1. InSr2LiB4O10 (#14): HSE06, on the structure from r²SCAN, of the electrons alone, at long wavelengths birefringence at the HSE06 level 0.093, HSE06 refractive index 1.686
2. Ge8Se7S (#2): r²SCAN+rVV10 ΔH_f -0.2 eV atom⁻¹
3. Bi2Dy2Nd2O8BrCl (#99): r2SCAN meta-GGA shear modulus G 35 GPa, tensile modulus 88 GPa
4. Ga4InMg2 (#44), (011) slab: r2SCAN meta-GGA surface energy σ 0.7 J m-2
5. La2Se3O10 (#15): r2SCAN meta-GGA magnetization M 0.0 μB/atom
6. Al2HgTe4 (#7), (10-1) slab: r²SCAN+rVV10 surface energy σ 0.5 J m-2
7. MnCrSi4 (#22): r2SCAN meta-GGA mass per unit volume 5.25 g/cm³, energy relative to competing phases 121 meV atom⁻¹, cohesive energy E_c 4.36 eV atom⁻¹, N(E_F) 0.12 per eV per atom
8. beta-platinum dioxide, temperature: 600, bands: hse06, carriers: electrons, doping: 21: perturbation theory (r²SCAN) electronic contribution to the dielectric constant as entered in AMSET 13.7
9. Hf8C4N3 (#12): r2SCAN meta-GGA width of the spectral range with hyperbolic behavior 0.00 eV, CIELAB chroma 11, L* 74, a* -2, b* value 10, plasma energy (minimum over polarisation directions) 3.60 eV
10. KTa2Co2BiSb2 (P3m1): r2SCAN meta-GGA ΔH_f -0.2 eV atom⁻¹
11. MgZn3O4 (R3m): r2SCAN meta-GGA magnetization M 0.0 μB/atom
12. AlIr2Sc (#225), gap: HSE06, wavelength: 365, period: 100, width: 30, height: 150: Meep, on PBEsol wire-grid PER at 365 nm 31.0 dB, WGP transmission T (λ = 365 nm) 65 %